First-principles data

compound & system & method & remark & ΔE of ligand uptake [eV] \\
\hline
α-phase AlF$_3$(11$\bar{2}$0) & reaction Al* + PMe3(g) → Al(PMe3)* at a top Al atom (originally bonded to 5 F), 1.39 nm² cell & RPBE//r2SCAN+rVV10 & not checked against measurements & -0.74 \\
α-cristobalite SiO$_2$(101) with 4.9 × 10¹⁴ F atoms per cm² & reaction Si* + F* + iPrOH(g) → Si(OiPr)* + HF(g) at a top Si atom (originally bonded to 3 O and 1 F), 1.63 nm² cell & ωB97M-V//r2SCAN+rVV10 & not checked against measurements & 0.11 \\
amorphous Al$_2$O$_3$ surface with an F coverage of 7.2 nm⁻² & reaction Al* + F* + C2H6(g) → Al(C2H5)* + HF(g) at a top Al atom (originally bonded to 2 O and 2 F), 1.11 nm² cell & RPBE//r2SCAN+rVV10 & not checked against measurements; one patch of a glass that a learned potential made; the surface is metastable, as it has a lower form & 2.06 \\
bare (10$\bar{1}$0) surface of wurtzite ZnO & reaction Zn* + HCOOH(g) → Zn(HCOO)* + H* (on O) at a top Zn atom (originally bonded to 3 O), 1.34 nm² cell & RPBE//r2SCAN+rVV10 & not checked against measurements & -1.56 \\
InF$_3$ (01$\bar{1}$2) surface & reaction In* + F* + Zn(C2H5)2(g) → In(C2H5)* + ZnF(C2H5)(g) at a top In atom (originally bonded to 6 F), 1.17 nm² cell & RPBE//r2SCAN+rVV10 & not checked against measurements; a state may be metastable & 0.36 \\
NiCl$_2$ (10$\bar{1}$4) surface & reaction Ni* + Cl* + H2O(g) → Ni(OH)* + HCl(g) at a top Ni atom (originally bonded to 5 Cl), 1.44 nm² cell & rev-vdW-DF2//r2SCAN+rVV10 & not checked against measurements & 0.45 \\
β-ZrF4(100) & reaction Zr* + F* + CH4(g) → Zr(CH3)* + HF(g) at a top Zr atom (originally bonded to 6 F), 1.54 nm² cell & r2SCAN+rVV10 & not checked against measurements & 2.42 \\
HfF$_4$(100) plus one HfF$_4$ unit & reaction Hf* + F* + H2(g) → HfH* + HF(g) at the added Hf atom (originally bonded to 6 F), 1.52 nm² cell & rev-vdW-DF2//r2SCAN+rVV10 & not checked against measurements & 2.06 \\
AlN(0001), with three F for every four top Al atoms & reaction AlCl2* + F* + HCl(g) → AlCl3* + HF(g) at a top Al atom (originally bonded to 3 N and 3 F), 1.33 nm² cell & RPBE//r2SCAN+rVV10 & not checked against measurements; the polar slab has an unscreened field & 0.17 \\
GaN(0001), with three F for every four top Ga atoms & reaction GaCl* + F* + HCl(g) → GaCl2* + HF(g) at a top Ga atom (originally bonded to 3 N and 3 F), 1.40 nm² cell & ωB97M-V//r2SCAN+rVV10 & not checked against measurements; the polar slab has an unscreened field & -0.41 \\
bare Cu2O(111) & reaction Cu* + Hhfac(g) → Cu(hfac)* + H* (on O) at a top Cu atom (originally bonded to 1 O), 1.24 nm² cell & HSE06-D3(BJ)//r2SCAN+rVV10 & not checked against measurements & -1.58 \\
β-Ga$_2$O$_3$(010) slab with a fluorinated surface holding 11.6 F per nm² & reaction Ga* + F* + Hhfac(g) → Ga(hfac)* + HF(g) at a top Ga atom (originally bonded to 3 F and 2 O), 1.37 nm² cell & ωB97M-V//r2SCAN+rVV10 & not checked against measurements; a state may be metastable; the surface is metastable, as it has a lower form & -0.74 \\